Within DSH, CBr2Se4 (Pna21, No. 33) (ε_[010] = +0.75%, uniaxial) is found to have a computed band-gap energy of 3.00 eV.